Formula, Symmetry, Theory, Theoretical band gap [eV]
Zn2OF2, P-3m1, r²SCAN+rVV10, 2.79